Simulation summary

orthorhombic Ga8S8SeTe3 (Pmm2, no. 25) / GW (G₀W₀@r2SCAN) / calculated energy gap: 3.54 eV